| formula | space group | theory | calculated VBM–CBM gap [eV] |
|---|---|---|---|
| KCa2BiO5 | Immm | GW (G₀W₀@HSE06) | 3.92 |
| CsKNa2Te2 | P-3m1 | AM05 | 1.97 |